First-principles data

Q: What does r2SCAN give for AlGa$_3$Hf$_8$Zr$_4$ (space group Fmm2, no. 42)?
A: The density of states within about 0.4 eV of the Fermi energy is 0.868 states/eV per atom.